First-principles data

Task: estimate the r2SCAN ΔSCF on r2SCAN+rVV10 geometries result for a surface Hf atom (bonded to 6 O, and to S of the adsorbate; 1.6 Å below the adsorbate-free surface's top heavy atom) beside intact adsorbed COS on hydroxylated m-HfO₂(1̄11) with terminal and bridging OH coverages of 2.3 and 2.3 nm⁻² (surface concentration Γ = 0.76 nm⁻²) (remark: its lab check passed, but had no case like this; at best metastable, as a reacted form is lower; less sure for a transition metal in a compound).
Answer: ΔE_B(Hf 4f7/2) relative to the substrate line 0.16 eV, initial-state contribution to the Hf 4f7/2 core-level shift relative to the substrate peak 0.12 eV and Hf 4f7/2 core-level shift from the substrate line (final-state part only) 0.04 eV